DFT results

α-GaPO4 (P3121), +2% biaxial strain in the (0001) plane | PBE | perpendicular strain ε_⊥ along the (0001) normal -1.032 %